Simulation summary

* clean (110) surface of tungsten, C atom (bonded to H, 2 C and Ru; C-C 1.44 to 1.47 Å, C-Ru 2.24 Å) of intact adsorbed (benzene)(1,3-cyclohexadiene)ruthenium, coverage 0.88 per nm²: r²SCAN on r²SCAN+rVV10 geometries (remark: partly dissociated, with a bond stretched by over 18%) Bader charge of C (ground state) -0.20 e, Bader charge of C (with the core hole, counting its charge) -1.21 e, adsorbate's gain of Bader electrons with the core hole (which overstates the charge transfer) 0.84